Within PBEsol, α-GaCuO$_2$(10$\bar{1}$0) (6.9 Å thick film) is found to have a specific surface energy of 1.78 J m⁻².
Within r²SCAN+rVV10, Ni$_2$RhTe$_6$(10$\bar{1}$0) [P$\bar{3}$1m, #162] (5.8 Å thick film) is found to have a specific surface energy of 0.86 J m⁻².
Within rVV10, Ir$_2$SrGe$_2$(100) [I4/mmm, #139] (8.4 Å thick film) (remark: doubtful: it includes the strain energy of another functional's geometry) is found to have a specific surface energy of 1.42 J m⁻².
Within HSE06, NiTiHf$_2$(110) [P4/mmm, #123] (8.8 Å thick film) (remark: doubtful: it includes the strain energy of another functional's geometry) is found to have a specific surface energy of 1.66 J m⁻².
Within PBEsol, Rh$_2$Ta(100) [Cmmm, #65] (5.8 Å thick film) is found to have a specific surface energy of 2.99 J m⁻².
Within MEAM (force field), the (010) surface of MnNi5 [Cmmm] (5.2 Å film) is found to have a specific surface energy of 1.91 J m⁻².
PtY$_2$Te(11$\bar{2}$0) [R$\bar{3}$m, #166] (10.2 Å thick film) was studied in HSE06 (remark: doubtful: it includes the strain energy of another functional's geometry), where its specific surface energy equals 0.94 J m⁻².
CoIrLa$_6$(10$\bar{1}$0) [R$\bar{3}$, #148] (5.9 Å thick film) was studied in optPBE-vdW (remark: doubtful: it includes the strain energy of another functional's geometry), where its specific surface energy equals 0.58 J m⁻².
Within HSE06, Al$_2$CuCoRu$_2$(110) [P4/mmm, #123] (6.1 Å thick film) (remark: doubtful: it includes the strain energy of another functional's geometry) is found to have a specific surface energy of 1.75 J m⁻².
Within HISS, ZnSc$_2$(100) [I4/mmm, #139] (9.8 Å thick film) (remark: doubtful: it includes the strain energy of another functional's geometry) is found to have a specific surface energy of 1.44 J m⁻².
Within PBEsol, Al$_5$P$_2$AsSb$_2$(100) [Imm2, #44] (4.1 Å thick film) is found to have a specific surface energy of 0.62 J m⁻².
The (10-11) surface of Co2ZnSn4 [R-3m] (3.6 Å film) was studied in optPBE-vdW (remark: doubtful: it includes the strain energy of another functional's geometry), where its specific surface energy equals 0.84 J m⁻².